When the (110) surface plane of MgNbCo2 (space group P4/mmm, #123) (6.4 Å thick layer) is calculated with r2SCAN, the density of electronic states g(E) within roughly 0.2 eV on either side of the Fermi level is 0.787 states/eV per atom, the spin polarisation near the Fermi level is -33.34 % and the maximum spin magnetic moment on a single atom is 1.163 Bohr magnetons.
When the (101) surface of PdFeOTe (space group P4/nmm) (10.5 Å film) is calculated with PBEsol (remark: doubtful: the cells may differ in a second way, such as a distortion that only some of them made, so their differences needn't come from the stated change), the density of electronic states g(E) within roughly 0.2 eV on either side of the Fermi level is 0.766 states/eV per atom, the spin polarisation near the Fermi level is -49.87 % and the maximum spin magnetic moment on a single atom is 3.309 Bohr magnetons.
When the (10-10) surface of KAg2 (space group P63/mmc) (9.9 Å film) is calculated with r2SCAN+D3(BJ)-ATM, the density of electronic states g(E) within roughly 0.2 eV on either side of the Fermi level is 0.329 states/eV per atom.
When the (101) surface plane of LaCu2P2 (space group I4/mmm, #139) (11.0 Å thick layer) is calculated with r2SCAN, the density of electronic states g(E) within roughly 0.2 eV on either side of the Fermi level is 0.317 states/eV per atom.
When the (110) surface plane of Y3ScAl4 (space group P4/mmm, #123) (4.9 Å thick layer) is calculated with r2SCAN+D3(BJ)-ATM, the density of electronic states g(E) within roughly 0.2 eV on either side of the Fermi level is 0.660 states/eV per atom.
We ran r2SCAN on the (001) surface plane of Y6Rh5Ga (space group Immm, #71) (7.2 Å thick layer) and found that its density of electronic states g(E) within roughly 0.2 eV on either side of the Fermi level is 0.675 states/eV per atom.
We ran HSE12s on the (100) surface of Sc5SiTe4 (space group I4/m) (18.2 Å film) and found that its density of electronic states g(E) within roughly 0.2 eV on either side of the Fermi level is 0.379 states/eV per atom.
When the (100) surface plane of Au3Cu7 (space group C2/m, #12) (6.6 Å thick layer) is calculated with PBEsol, the density of electronic states g(E) within roughly 0.2 eV on either side of the Fermi level is 0.332 states/eV per atom.
When a (110) film of Na2LiCoH6 (about 7 Å thick, with Cl for the outermost H) is calculated with r2SCAN (remark: doubtful: the cell's symmetry or starting geometry may have kept it from a lower structure), the density of electronic states g(E) within roughly 0.2 eV on either side of the Fermi level is 0.237 states/eV per atom.
When CaZn3Al (space group I4mm, #107) is calculated with HSE06, the density of electronic states g(E) within roughly 0.2 eV on either side of the Fermi level is 0.348 states/eV per atom.
When CrAl (space group Imma, #74) is calculated with TASK, the density of electronic states g(E) within roughly 0.2 eV on either side of the Fermi level is 0.740 states/eV per atom and the avg. Fermi velocity vF is 3.103 10⁵ m/s.
When the (100) surface plane of Nb2TiMoC4 (space group I-4m2, #119) (4.4 Å thick layer) is calculated with r2SCAN (remark: doubtful), the density of electronic states g(E) within roughly 0.2 eV on either side of the Fermi level is 0.346 states/eV per atom.
We ran vdW-DF-C09 on the (001) surface plane of CrIr3 (space group Pmmn, #59) (9.3 Å thick layer) and found that its density of electronic states g(E) within roughly 0.2 eV on either side of the Fermi level is 1.379 states/eV per atom.
When a (100) film of CaPd2Sn (about 8 Å thick (on the ordered crystal's own axes), with Pb for the outermost Sn) is calculated with PBEsol, the density of electronic states g(E) within roughly 0.2 eV on either side of the Fermi level is 0.564 states/eV per atom.
We ran LDA on the (101) surface plane of Mg3Au2In (space group P4/mmm, #123) (9.5 Å thick layer) (remark: doubtful) and found that its density of electronic states g(E) within roughly 0.2 eV on either side of the Fermi level is 0.342 states/eV per atom.
We ran PBEsol on a (100)-cut slab of W2RuNi (~8 Å thick ({110} of the parent tetragonal lattice), outermost Ni replaced by Co) and found that its density of electronic states g(E) within roughly 0.2 eV on either side of the Fermi level is 1.126 states/eV per atom.
We ran PBEsol on the (100) surface plane of LaPd5Al2 (space group I4/mmm, #139) (8.3 Å thick layer) and found that its density of electronic states g(E) within roughly 0.2 eV on either side of the Fermi level is 0.468 states/eV per atom.
We ran BEEF-vdW on the (11-20) surface plane of Mn4ZnGaC2 (space group P-6m2, #187) (5.7 Å thick layer) and found that its density of electronic states g(E) within roughly 0.2 eV on either side of the Fermi level is 0.505 states/eV per atom, its spin polarisation near the Fermi level is -6.25 % and its maximum spin magnetic moment on a single atom is 2.719 Bohr magnetons.
When the (11-20) surface plane of MoRuGe (space group P-6m2, #187) (8.4 Å thick layer) is calculated with HSE06, the density of electronic states g(E) within roughly 0.2 eV on either side of the Fermi level is 0.648 states/eV per atom.
We ran PBEsol on the (0001) surface of rhombohedral Ni3Se2 (space group R32) (14.2 Å film) and found that its density of electronic states g(E) within roughly 0.2 eV on either side of the Fermi level is 0.710 states/eV per atom.
When the (001) surface of TaSi (space group P213) (7.5 Å film) is calculated with HSE06, the density of electronic states g(E) within roughly 0.2 eV on either side of the Fermi level is 0.274 states/eV per atom.
We ran BEEF-vdW on a (100)-cut slab of YTe2 (thickness of about 11 Å, with substitution of the outermost Te by S) (remark: doubtful) and found that its density of electronic states g(E) within roughly 0.2 eV on either side of the Fermi level is 0.332 states/eV per atom.
When Sc2InN (space group Cmcm, #63) is calculated with r2SCAN, the density of electronic states g(E) within roughly 0.2 eV on either side of the Fermi level is 0.656 states/eV per atom.
When the (001) surface plane of Hf5CN4 (space group I4/mmm, #139) (11.3 Å thick layer) is calculated with HSE06, the density of electronic states g(E) within roughly 0.2 eV on either side of the Fermi level is 0.278 states/eV per atom.
We ran r2SCAN+D3(BJ) on the (100) surface of Mg6AuGa (space group I4/mmm) (9.8 Å film) and found that its density of electronic states g(E) within roughly 0.2 eV on either side of the Fermi level is 0.339 states/eV per atom.
We ran r2SCAN+SOC on the (100) surface of V2Mo13 (space group P-1) (10.2 Å film) and found that its density of electronic states g(E) within roughly 0.2 eV on either side of the Fermi level is 0.681 states/eV per atom.
When the (100) surface plane of Nb2WTiO8 (space group Cmmm, #65) (6.8 Å thick layer) is calculated with HSEsol, the density of electronic states g(E) within roughly 0.2 eV on either side of the Fermi level is 0.243 states/eV per atom.
We ran PBEsol on the (110) surface of CuSnSb2 (space group I-42d) (10.9 Å film) and found that its density of electronic states g(E) within roughly 0.2 eV on either side of the Fermi level is 0.361 states/eV per atom.
When a (010)-cut slab of InPd4Sb3 (about 11 Å thick, orientation given in the ordered crystal's axes, with bismuth in place of the outermost antimony) is calculated with HSE06 (remark: doubtful), the density of electronic states g(E) within roughly 0.2 eV on either side of the Fermi level is 0.404 states/eV per atom.
We ran HSE06 on RhZn2Al6 (space group P-62m, #189) and found that its density of electronic states g(E) within roughly 0.2 eV on either side of the Fermi level is 0.252 states/eV per atom.
We ran r2SCAN on the (110) surface of VAgAl2 (space group P4/mmm) (9.7 Å film) and found that its density of electronic states g(E) within roughly 0.2 eV on either side of the Fermi level is 0.356 states/eV per atom.
When the (11-20) surface plane of NbCrGaC (space group P6_3mc, #186) (4.5 Å thick layer) is calculated with HSE06, the density of electronic states g(E) within roughly 0.2 eV on either side of the Fermi level is 0.378 states/eV per atom.